Computed values

[HSE06 on r2SCAN geometries] a-InGaZnO4 at a low density of 5.53 g/cm³, Zn atom (bonded to 4 O at 1.92 to 2.09 Å), quenched sample no. 3, free of defects (remark: such values missed their lab check; a learned potential made the glass): C_Q (e²qQ/h) of ⁶⁷Zn = 23.1 MHz